Simulation summary

compound	space group	method	mean atomic volume [Å³/atom]
Sr$_{3}$TiSnO$_{7}$	I4mm, tetragonal	DFT (PBEsol)	13.5
Sr2CdAl7	P-4m2	r2SCAN meta-GGA	22.5
Ru$_{2}$Co$_{3}$Ni$_{2}$	R3m, rhombohedral	r2SCAN meta-GGA	11.8
RbInSbH	R3m	DFT (PBEsol)	29.5
Mg$_{2}$Zn$_{4}$S$_{5}$Se	P1, triclinic	r2SCAN meta-GGA	21.1
MnCoGe	P-62m	MACE-MPA-0 (machine-learned potential)	13.1
Ga$_{5}$P$_{3}$As$_{2}$	C2, monoclinic	PET-OMat-S (machine-learned potential)	22.0
KTi₃O₆	P2₁/m	r2SCAN meta-GGA	12.0
TiAu$_{3}$Zn$_{2}$	P4/mmm, tetragonal	DFT (PBEsol)	15.7
Y$_{3}$CoAl$_{3}$Sn$_{2}$	P$\bar{6}$2m, hexagonal	r2SCAN meta-GGA	21.3
Ba$_{2}$Sn$_{3}$O$_{8}$	C2/m, monoclinic	rigid-ion Morse (force field)	16.4
CaRhSb2	P4/nmm	BLYP	26.5
Cs2AlGaH4	Pm	HSE06 hybrid DFT	23.4
vacancy-ordered double perovskite Rb$_{2}$SnBr$_{6}$	Fm$\bar{3}$m, cubic	HSE06 hybrid DFT	36.0
La$_{3}$CoAl$_{3}$Sn$_{2}$	P$\bar{6}$2m, hexagonal	DFT (PBEsol)	23.5
LaAg$_{2}$Sn$_{2}$	I4/mmm, tetragonal	r2SCAN+SOC	24.7